At the PBE+D3 level, sodium lanthanum oxide [R-3m, rhombohedral] shows a calculated lowest direct band-gap energy E_dir of 4.384 eV.
According to PBE, In3Ag3Sb2 [Pmm2, orthorhombic] (at 4 GPa) has an average volume per atom of 22.7 Å³ per atom.
At the PBE+D3(BJ) level, VWNb2S8 [P3m1, trigonal] shows a DOS near EF (about ±0.4 eV) of 0.472 states/eV per atom, a near-EF spin polarization of -10.49 % and a largest single-site spin moment (m_max) of 0.810 μB.
At the GLLB-SC level, a nanosheet of Sn3SSe5 (+1% biaxial strain in its plane) shows a directionally averaged hole effective mass (harmonic mean) of 0.431 m0.
According to PBEsol, tantalum phosphide [P-6m2, hexagonal] has an average volume per atom of 15.5 Å³ per atom.
At the PBE level, hexagonal vanadium disilicide (-4.5% uniaxial strain along [11-20]) shows an a-axis lattice constant of 4.542 Å, a c of 6.407 Å, a mass per unit volume of 4.792 g/cm³, a mean nearest-neighbour distance of 2.486 Å, a shortest V–X distance (X in the first shell) of 2.500 Å and a maximum first-shell bond length around vanadium of 2.695 Å. Experimentally, unstrained VSi2 (hexagonal, P6222) has a = 4.571 Å and a density of 4.7 g/cm³.
According to rSCAN, Si4CGe3 [Pm] (+3.6% uniaxial strain along [001], other dimensions held) has a calculated electronic band gap of 0.00 eV.
According to PET-OMat-S (machine-learned potential), PdIr2 [I4/mmm, tetragonal] has a lowest optical phonon frequency at Γ (imaginary shown as negative) of 119.1 1/cm.
According to PBEsol, TaW3Mo2N6 [P3m1] (+0.8% biaxial strain in the (0001) plane) has an average volume per atom of 10.3 Å³ per atom.
At the PET-OMat-S (machine-learned potential) level, iron(III) telluride [P-31c, trigonal] shows a ΔHf of -0.06 eV/atom.
At the MACE-MPA-0+D3(BJ) (machine-learned potential) level, Ge5SiN8 [I-4, tetragonal] (+3% biaxial strain in the (001) plane) shows an average volume per atom of 11.5 Å³ per atom.
According to LDA, In3NPAs [P3m1] has an incompressibility of 76 GPa.
According to PBE, SnSi2O6 [C2, monoclinic] (-1.5% uniaxial strain along [100], other dimensions held) has a mean nearest-neighbour distance of 1.668 Å, a shortest Sn–X distance (X in the first shell) of 1.951 Å and a maximum first-shell bond length around tin of 1.952 Å.
At the PBE level, HTaO3 [R-3, rhombohedral] (remark: doubtful: it includes the strain energy of another functional's geometry) shows a ΔHf of -1.83 eV/atom.
According to PBEsol, InCuAg2 [P3m1, trigonal] (+1.5% biaxial strain in the (0001) plane, other dimensions held) has an E_strain of 4.278 meV/atom and a mean in-plane stress σ∥ (positive = tensile) of 2.890 GPa.
At the revTPSS level, TaTiSiGe [Pmmm, orthorhombic] (remark: doubtful: it includes the strain energy of another functional's geometry) shows a ΔHf of -0.46 eV/atom.